Calculated properties

Q: What does r²SCAN give for Mg2Sn3O8 in P-1?
A: The bulk modulus is 136 GPa.

Task: estimate the r²SCAN result for LiSrAs in P63/mmc.
Answer: bulk modulus 43 GPa